{"formula": "the reaction Ru(CH2CHCHCH2)(PhEt)* + O* → Ru(CH2CHCHCH)(PhEt)* + OH* on Ru(10-15) precovered with 5.9 O per nm²", "case": "1.69 nm² cell, PhEt: ethylbenzene", "xc": "RPBE//rev-vdW-DF2", "remark": "the layer rearranges into a higher form than its reference, and a lower one may exist; the search may have missed a lower arrangement of the layer", "activation energy relative to the separately adsorbed reactants [eV]": 1.54}
{"formula": "reaction Ir(acac)3* + H* → Ir(acac)2* + Hacac* on Ir(211) precovered with 5.5 H per nm²", "case": "1.82 nm² cell, Hacac: acetylacetone (enol), acac: acetylacetonate", "xc": "RPBE//rev-vdW-DF2", "remark": "the barrier may be too high, as the path starts above the reactants' lowest state; the path may rise further; only an estimate, as no saddle converged", "activation energy relative to the separately adsorbed reactants [eV]": 2.86}